| Formula | Symmetry | Theory | Remark | Result | measured |
|---|---|---|---|---|---|
| In2Pd | #225 | DFT-r2SCAN | - | interband ε2 (3 eV) 7.6; interband ε2 (5 eV) 4.1 | - |
| TaHf2N4 | #227 | DFT-HSE06 | - | calculated band gap with spin-orbit coupling 0.00 eV | - |
| Mn2Te3Se | Pm | r2SCAN+rVV10 | metallic, and in good metals electrons carry most of the heat | bulk over shear modulus 2.39; longitudinal sound speed 2.99 km/s; transverse sound speed 1.55 km/s; mean sound speed 1.73 km/s; Debye temperature 177 K; minimum lattice thermal conductivity 0.40 W/(m K) | - |
| BaSnO3 | R-3 | DFT-r2SCAN | - | electron mass (in the ab plane) 0.37 m_e; electron mass (along c) 0.49 m_e | BaSnO3 (cubic perovskite, Pm-3m): electron mass 0.36 m_e (film, 7.6e+20 carriers per cm³, degenerate n-type, raised by nonparabolicity), electron mass 0.19 m_e (film, 1.6e+19 carriers per cm³, n-type doped) |
| BaCuAl6 | P4/mmm | DFT-r2SCAN | - | formation energy -0.22 eV per atom | - |
| TiCuIn | P63/mmc | DFT-r2SCAN | - | colour CIELAB (L*) 75; colour CIELAB (a*) -2; colour CIELAB (b*) 8; colour CIELAB (C*) 8 | - |
| Cr2Te3 | P-31c | DFT-r2SCAN | - | permittivity at 633 nm (ε1) 7.2; permittivity at 633 nm (ε2) 10 | - |
| ZnSrOTe | #186 | DFT-r2SCAN | - | bulk modulus 52 GPa | - |
| AgIr2Sc4 | #166 | DFT-r2SCAN | - | shear modulus 41.1 GPa; Young's modulus 111 GPa; Poisson ratio 0.35; density 8.24 g/cm³; hydrostatic bulk modulus 120 GPa; universal anisotropy index 0.50 | - |
| RhWTaTi | #99 | DFT-r2SCAN | - | interband ε2 (3 eV) 15; interband ε2 (5 eV) 15 | - |
| MnSnGeO6 | P42nm | r2SCAN+U | - | electron density of states mass 1.9 m_e; effective density of conduction states at 300 K 6.5e+19 per cm³; distance to the next conduction band of its spin 0.00 eV; distance to the conduction bottom of the other spin 0.97 eV; hole mass 1.6 m_e; hole density of states mass 0.98 m_e | - |
| Mg3Si2 | #127 | DFT-r2SCAN | - | volume 19.0 Å³ per atom | - |
| Pt2CuCa7O12 | #5 | DFT-r2SCAN | - | electron effective mass 9.50 electron masses | - |
| FeY2LaCa | #123 | DFT-r2SCAN | - | states at the Fermi level per eV per atom of its element (Ca 3d) 0.50; states at the Fermi level per eV per atom of its element (La 5d) 0.83; states at the Fermi level per eV per atom of its element (La 4f) 0.083; states at the Fermi level per eV per atom of its element (Y 4d) 0.68; states at the Fermi level per eV per atom of its element (Fe 3d) 0.33 | - |
| YSeF | P-6m2 | r2SCAN + SOC | - | r2SCAN gap with the coupling 1.75 eV | - |
| C5H12CdCl3N | #9 | r2SCAN+rVV10 | - | hole mass (at 7° from a) 1.2 m_e; hole mass (at 7° from the normal to the ab plane) 4.1 m_e; hole mass (along b) 33 m_e | - |